Sr3Mg2In9 (C2/m) by r²SCAN => unit cell dimension a 15.24 angstrom, unit cell dimension b 10.99 angstrom, cell length c 4.856 angstrom
UO2F2, F-site H in a sheet, on 1 of 14 sublattice sites by BEEF-vdW => VBM depth below vacuum 9.32 eV
CaMnFeGe2 (I-4m2), (100) surface, 5.8 Å film by r²SCAN => electronic density of states near the Fermi level (within about 0.2 eV) 0.475 states/eV per atom, spin polarization near EF -19.45 %, largest on-site spin moment 3.396 μ_B
Y5NiAu4 (110) surface (P4/mmm), 5.0 Å slab by LDA => workfunction 2.77 eV
Ba2GeTe5 (Cm), neutral Te vacancy (site 3 of 4), 32-atom cell by PBEsol => electronic density of states near the Fermi level (within about 0.4 eV) 0.145 states/eV per atom
Nb3AlC2N2 (P3m1), neutral missing C atom (site 1 of 2), relative to the pure elements, supercell of 32 atoms by PBEsol => formation energy 0.61 eV
CsRbLi2Cd2Te4 (C222) by HSE06 => Rb–neighbour distance averaged over the 8 closest atoms 3.978 angstrom
TiMo5PtAl (Pmm2) by SOGGA => electronic density of states near the Fermi level (within about 0.4 eV) 0.955 states/eV per atom
Ti4Ta3NbTe4 (I4mm) by TM (remark: doubtful: it includes the strain energy of another functional's geometry) => formation energy -0.51 eV per atom
Ti2Mo2Se7Te (Pm) by PBEsol+DMFT => largest screened d-shell local moment in the paramagnetic phase 0.478 μ_B, largest instantaneous d-shell moment m_inst 1.879 μ_B, QP mass enhancement 1.287
Ti2CrRh2CoAl2 (P-4m2) by r²SCAN (remark: doubtful: the average over energy may be far from the value at the Fermi level itself, and can even change the other way) => spin polarization near EF -19.27 %
TiCoNiZn (100) surface (I-4m2), 7.7 Å slab by r²SCAN => electronic density of states near the Fermi level (within about 0.2 eV) 0.749 states/eV per atom
Fe2Al (0001) surface (P-3m1), 10.2 Å slab by LDA => net spin moment 1.35 μ_B/atom
Ti3Si4C7 (R3m) by rev-vdW-DF2 => calculated max. energy gap near EF 0.846 eV, calculated energy gap between occupied and unoccupied states 0.846 eV
Te2Se (R3m), neutral missing Se atom, in the tellurium-rich limit, using a cell of 48 atoms by HSE06+D3(BJ) (remark: doubtful: it includes the strain energy of another functional's geometry) => formation energy 1.26 eV
Zr2Zn3 (Fdd2), (100) surface, 6.9 Å film by PBEsol => calculated band-gap energy 0.00 eV